At the PET-OMAD-S (machine-learned potential) level, ZrAgSn in Pnma, #62 (remark: without LO-TO splitting) shows a highest optical phonon frequency at Γ of 212 cm^-1.
According to PET-OMat-S (machine-learned potential), PdAuAg2Sn6 in P2 (+0.8% uniaxial strain along [100]) (remark: doubtful: it relaxed to a cell whose proportions differ from the given one's by over 8%) has a volume of 24.1 Å3/atom.
According to PET-OMat-S (machine-learned potential), BeNi2Si in P4/mmm, #123 has a heat of formation of -0.45 eV/atom.
According to r²SCAN+D3(BJ), BTe3O3F15 in P63/m, #176 (biaxially strained by -1.5% in the (0001) plane) has an energy relative to the unstrained structure of 1.068 meV per atom and a mean in-plane stress (negative in compression) of -0.862 GPa.
At the LDA level, CN6O in Pnma, #62 (biaxially strained by +0.75% in the (001) plane) (remark: doubtful) shows a hole eff. mass (directional harmonic avg.) of 3.402 m_e.
At the HSE06 level, iridium diselenide in P42/mnm, #136 shows a calculated band gap of 0.00 eV. Experiment gives IrSe2 (Pnma) an optical gap of 1.0 eV (300 K, direct, approximate).
At the LDA level, Y6WO12 in R-3, #148 shows a calculated band gap of 3.02 eV.
At the PBEsol level, CaGe4O4 in I41/amd, #141 (remark: doubtful: two programs disagree under PBEsol) shows a DOS near E_F (about ±0.4 eV) of 0.359 states/eV per atom.
According to PBEsol, W in Fm-3m has a DOS near E_F (about ±0.2 eV) of 1.265 states/eV per atom and an average Fermi velocity of 4.851 10⁵ m/s.
At the SevenNet-0 (machine-learned potential) level, Sc6Sn2N in P-3m1, #164 (remark: without LO-TO splitting) shows a highest optical phonon frequency at Γ of 347 cm^-1.
According to r²SCAN+rVV10, InAlWO6 in P-31c, #163 has a calculated lowest direct band-gap energy E_dir of 3.154 eV.
According to TASK, CsCaClBr2 in Cmcm, #63 has a calculated band gap of 6.62 eV.
At the rev-vdW-DF2 level, Ga5Al3Se5S3 in P3m1 (at 4.5 GPa) shows a CBM effective mass of 0.44 m_e.
At the PBEsol level, chromium diarsenide in Pnnm, #58 (remark: not the ground state) shows a highest spin magnetic moment among all atomic sites of 1.937 μ_B.
At the PBEsol level, Mg3Cd4Se7 in R3m, #160 shows a lowest q = 0 optical phonon frequency ν_opt (minus sign if imaginary) of 20.14 cm^-1.
At the PET-OMAD-S (machine-learned potential) level, HgCdZnSe3 in Imm2, #44 (remark: without LO-TO splitting) shows a highest optical phonon frequency at Γ of 201 cm^-1.